DFT results

According to LAK on r2SCAN geometries, an O atom (bonded to 4 In; 3.38 Å from the defect) at an O vacancy holding one H (charge +1; as H on metal; the missing O was bonded to 3 In and 1 Ga; nearest metals Ga at 1.8 Å, In at 2.2 Å, In at 2.3 Å, In at 2.8 Å and Ga at 3.4 Å) in non-crystalline In-Ga oxide of metal composition In:Ga = 3:1 (remark: such values missed their lab check; a learned potential made the glass) has a ¹⁷O quadrupolar coupling constant C_Q of -2.21 MHz.

At the HSE06 level, a Rh atom occupying a Si lattice site (Rh<sub>Si</sub>) in β-Si<sub>3</sub>N<sub>4</sub> (P6<sub>3</sub>/m, hexagonal) (charge -1, spin 1, about C1 symmetry, nucleus: N with 2 Si at 1.67 to 1.68 Å and 1 Rh at 1.91 Å, 1.91 Å from the atom with the most spin) shows an atomic p spin population ρ<sub>p</sub> (PAW sphere) of 0.108 electrons.

At the HSE06 on r2SCAN geometries level, an O atom (bonded to 2 In and 2 Zn; 3.35 Å from the defect) at an O vacancy (charge +2; the missing O was bonded to 1 In, 1 Ga and 1 Zn; nearest metals Ga at 2.2 Å, In at 2.5 Å, Zn at 2.6 Å, In at 3.1 Å and Ga at 3.5 Å) in amorphous In-Ga-Zn oxide (In:Ga:Zn = 3:2:1) (remark: such values missed their lab check; a learned potential made the glass; the sign means little, as η is near 1) shows a ¹⁷O quadrupolar coupling constant C_Q of 3.17 MHz.

At the r2SCAN+rVV10 on rev-vdW-DF2 geometries level, an ordered monolayer of C6H6O (R-OH → RO* + H*, R = phenyl, H* on a surface anion) on bare tetragonal SrTiO3(001), TiO2-ended (molecules packed at 3.3 per nm², 1 to a cell) (remark: this kind of calculation missed its lab check; such changes were mostly too negative) shows a ΔΦ (vacuum level shift, no band bending) of -0.20 eV.

At the HSE06 level, a Si atom occupying a Zr lattice site next to a Ga atom occupying a Zr lattice site (Si<sub>Zr</sub>–Ga<sub>Zr</sub>) in monoclinic ZrO<sub>2</sub> (charge 0, spin 1/2, about C1 symmetry, nucleus: O with 4 Zr at 2.15 to 2.36 Å, 2.51 Å from the atom with the most spin) (remark: a lower, rearranged state exists) shows a ¹⁷O principal hyperfine coupling constant (smallest in magnitude) of -6.48 MHz, a principal component of A(¹⁷O) with the second-largest magnitude of -6.61 MHz, a largest-magnitude principal value of the ¹⁷O hyperfine tensor of -25.6 MHz and a core-polarization contribution to the ¹⁷O isotropic hyperfine coupling constant of 5.08 MHz.

At the r2SCAN level, an O monovacancy next to a F atom occupying an O lattice site (V<sub>O</sub>–F<sub>O</sub>) in α-Al<sub>2</sub>O<sub>3</sub> (R-3c, rhombohedral) (μ<sub>tot</sub>(q = -1) = 0 μB, μ<sub>tot</sub>(q = -2) = 1 μB) (remark: a lower electronic state was found; the same atoms are lower as another defect; from an extrapolated curve; such barriers missed their lab check, and real ones can be far lower) shows a ΔE<sub>b</sub> for electron capture, q = -1 (classical, from potential energy curves along the configuration coordinate) of 0.34 eV and a non-radiative electron-capture barrier by Marcus theory, starting from charge state -1 of 0.34 eV.

According to HSE06 ΔSCF on r2SCAN+rVV10 geometries, a surface Ga atom (bonded to 3 O, and to O of the adsorbate; 0.1 Å below the adsorbate-free surface's top heavy atom; Ga-O 1.76 to 1.87 Å, Ga-adsorbate O 1.94 Å) beside reacted HCOOH (split into CHO2 (on Ga) and H (on O)) on bare β-Ga<sub>2</sub>O<sub>3</sub> (010) surface (at a coverage of 0.73/nm²) (remark: its lab check passed, but had no case like this; the surface is metastable, as it has a lower form; its calibration, in a metal, may not carry over; other products may be lower) has a Ga 2p3/2 binding energy (referenced to the vacuum level of the adsorbate-free surface, calibrated to one measured line) of 1123.12 eV.

At the B2GP-PLYP-D3(BJ)//ωB97X-D3(BJ) level, the gas-phase dissociative ionization e⁻ + Co(CO)2(NO)(PMe3) → Co(CO)(NO)(PMe3)⁺ + CO + 2 e⁻ (remark: not checked against measurements; an electronic state is unsure) shows a thermochemical onset at 0 K of 8.92 eV.

At the DD-PBE0 on HSE06 geometries level, a Mg atom occupying a Ga lattice site next to a Li atom occupying a Ga lattice site (Mg<sub>Ga</sub>–Li<sub>Ga</sub>) in wurtzite GaN (charge -1, spin 1, about Cs symmetry, nucleus: Mg with 4 N at 2.02 to 2.05 Å, part of the defect, 2.04 Å from the atom with the most spin) (remark: the isotropic part lacks core polarization) shows a ²⁵Mg isotropic hyperfine coupling constant of 1.72 MHz and an anisotropic ²⁵Mg hyperfine coupling constant b (A∥ = a + 2b) of -0.37 MHz.

According to HSE06, a Ni interstitial defect next to a substitutional In atom (Ni<sub>i</sub>–In<sub>Si</sub>) in diamond cubic Si (overall spin moment 1 μB when the defect charge is 0, 0 μB when it is -1, metastable arrangement when it is 0) (remark: such values missed their lab check) has a structural relaxation energy of the q = 0 state from the atomic positions of the q = -1 state of 0.08 eV, a Huang–Rhys factor on the q = 0 potential energy surface, starting from the q = -1 structure of 3.1, an effective phonon frequency ħΩ for charge state 0 in the 0/-1 configuration coordinate diagram of 27 meV, a structural relaxation energy of the q = -1 state from the atomic positions of the q = 0 state of 0.09 eV, a Huang–Rhys factor on the q = -1 potential energy surface, starting from the q = 0 structure of 3.2 and an effective phonon frequency ħΩ for charge state -1 in the 0/-1 configuration coordinate diagram of 29 meV.

According to r2SCAN+rVV10, Fe_6 on clean TiC(100) (most favorable lying-down configuration) (remark: its magnetic state differs between methods) has a shortest Fe-Fe distance in the cluster of 2.31 angstrom, a minimum distance to surface C atoms of 1.88 angstrom, a Q<sub>Bader</sub> of the cluster of 1.03 e, a net Hirshfeld spin moment of the cluster of 17.8 μ_B and an E<sub>adh</sub> (vs. isolated cluster at its as-adsorbed geometry, positive if bound) of 12.68 eV.

According to rev-vdW-DF2, the band of the antisymmetric deformation of CH3 bonded to Si (mixed with the umbrella of CH3 bonded to N; 6 modes per cell) at the reacting site after the step SiMe3(NMe2) → SiMe3* + NMe2* on adsorbate-free Rh(111) (1.0 nm² surface cell) (remark: not checked against measurements; the product may have lower forms) has a surface-normal component of the infrared intensity per cell of 0.4 km/mol.

At the HSE06 level, O on N's site next to a vacancy of B in BN (F-43m) (charge +1, spin 3/2, about C3v symmetry, nucleus: N with 3 B at 1.53 Å, with the most spin, mean of 3 alike) (remark: a state with opposed spins is lower; not HSE06's ground state) shows a ¹⁴N A-tensor eigenvalue of smallest magnitude of 0.68 MHz, an intermediate-magnitude principal value of the ¹⁴N hyperfine tensor of 0.72 MHz, an A(¹⁴N) principal value (largest in magnitude) of 39.9 MHz and a core polarisation term of the ¹⁴N isotropic HFCC of -13.1 MHz.

At the rev-vdW-DF2 level, Mn diffusion along the coincidence interface of Cu(111) with two sheets of 2H-MoS2 (matched at 19:12 surface cells, rotated by 6.6°, MoS2 strained by -0.2% and -0.2%) (remark: the same calculation in r2SCAN missed its lab check; an idealized interface) shows an Arrhenius activation energy for diffusion along [-101], including any point-defect formation term of 1.28 eV, an Arrhenius activation energy for diffusion along [1-21], including any point-defect formation term of 1.28 eV, an activation energy in the easiest direction minus the bulk value of -0.52 eV and a ΔQ + E<sub>seg</sub> for the direction of lowest activation energy, with ΔQ = Q<sub>gb</sub> − Q<sub>bulk</sub> of -0.57 eV.

At the RPBE//rev-vdW-DF2 level, BH<sub>3</sub> adsorbed on the Mo(321) surface precovered with 6.3 × 10^14 Br atoms/cm² (supercell area of 1.11 nm²) (remark: the same calculation in rev-vdW-DF2 missed its lab check on clean surfaces) shows an adsorption energy E<sub>ads</sub> (negative = bound) of -1.59 eV and a coverage-induced change in adsorption energy from the clean surface (positive if weaker) of 0.69 eV.

At the ωB97X-D3(BJ) level, gaseous LaPhCl2 (name: dichloro(phenyl)lanthanum) shows a Hirshfeld charge on La of 0.89 e, a net Hirshfeld charge of the phenyl ligand of -0.20 e and a Hirshfeld net atomic charge on each chlorine of -0.34 e.

According to LDA on r2SCAN+rVV10 geometries, a polar o-phase (Pca21) Hf<sub>0.5</sub>Zr<sub>0.5</sub>O<sub>2</sub> (111) layer between two grounded Ir (111) contacts (6 cation planes thick, ordered alloy, fcc Ir strained to fit the film, abrupt single-domain model, polarization counted from cubic fluorite, with 1/2 O removed and 1/2 F added for each outermost cation at its top interface, polarized away from the top interface) (remark: not checked against measurements) has a top-contact Schottky barrier for electrons minus that of the stoichiometric contact of -0.30 eV.

According to PBEsol, N diffusion along the coincidence interface of Ru(0001) with O-terminated α-quartz SiO2(0001) (matched at 13:4 surface cells, rotated by 13.9°, SiO2 strained by -0.9% and -0.9%) (remark: the same calculation in r2SCAN missed its lab check; an idealized interface; some host atoms leave their sites in the lowest form) has an energy change on segregation from the lowest-energy site in bulk Ru (negative if energetically favourable) of -1.95 eV.

At the r2SCAN ΔSCF on HSE06 geometries level, a Zn atom (bonded to 4 O at 1.87 to 2.16 Å; 2.3 Å from the defect's centre; 0.8 Å into the amorphous InGaZnO4 from the interface) at an O vacancy (charge +2; 0.2 Å into the amorphous InGaZnO4 from the interface) in a stack of amorphous InGaZnO<sub>4</sub> capped with amorphous Al<sub>2</sub>O<sub>3</sub> (remark: atoms' shifts narrowly missed their lab check; one small model of the interface; includes a wider rearrangement of the stack) shows a Zn 2p binding energy shift with respect to the same atom without the defect of 0.87 eV.

At the ωB97X-D3(BJ) level, an intermediate in the gas-phase ligand-exchange reaction IrCl3 + AlI3 → IrCl2I + AlClI2 (triplet state, old and new bonds both present) shows a total spin population on the atoms of the first reactant of 1.66.

At the r2SCAN with a full core hole level, an O atom (neighbours Ga at 1.99 Å (which has 5 O), In at 2.15 Å (5 O), In at 2.18 Å (6 O), In at 2.45 Å (5 O); 2.8 Å from the defect) at an O vacancy (charge +2; the missing O was bonded to 3 In; nearest metals In at 2.7 Å, In at 2.7 Å, Ga at 2.8 Å, In at 2.9 Å and In at 3.2 Å) in non-crystalline In-Ga oxide of metal composition In:Ga = 1:1 (broadened by 1 eV, energy scale aligned to the experimental peak of ZnO) (remark: not checked against measurements; a learned potential made the glass) shows an O K-edge absorption cross section at the 1st of 3 peaks of 1.12 Mb, an oxygen K-edge photoabsorption cross section at peak 2 of 3 of 0.63 Mb and an oxygen K-edge X-ray absorption cross section at peak 3 of 3 of 0.54 Mb.

At the RPBE-D3//r2SCAN+rVV10 level, acetic acid adsorbed on bare anatase TiO2(001) (coverage 0.78 per nm², intact) (remark: the real surface's reconstruction is left out; the surface is metastable, as it has a lower form; at best metastable, as a reacted form is lower in r2SCAN+rVV10; a bond of the surface opens) shows an adsorption energy (negative if bound) of -1.52 eV.

According to r2SCAN, a Ga atom (with a share of the trapped electrons; neighbours O at 1.91, 1.95 and 2.05 Å; nearest metal Zn at 2.39 Å; 2.9 Å from the defect) at interstitial H (charge -1; as a hydroxyl; nearest metals Ga at 2.4 Å, Ga at 2.6 Å, Ga at 2.9 Å, Zn at 3.0 Å and Ga at 3.1 Å) in non-crystalline Ga-Zn oxide of metal composition Ga:Zn = 2:1 (remark: such values missed their lab check; a learned potential made the glass; metals trap two of the electrons) has a quadrupole interaction constant C_Q of the ⁷¹Ga nucleus of -28.5 MHz and a quadrupolar asymmetry of 0.75.

At the PBEsol on r2SCAN geometries level, a Mn atom occupying a Si lattice site (Mn<sub>Si</sub>) in MoSi<sub>2</sub> (I4/mmm, tetragonal) (Δμ<sub>i</sub> ≤ 0 and vacancy E<sub>f</sub> ≥ 0 as the only bounds on the rich limits, no limits from other compounds) (remark: not checked against measurements; may not be converged with the cell's size) shows a defect formation energy of dissolved Mn, Mo-rich chemical potentials, bulk Mn reference of 1.18 eV and a defect formation energy of dissolved Mn, Si-rich chemical potentials, bulk Mn reference of 2.08 eV.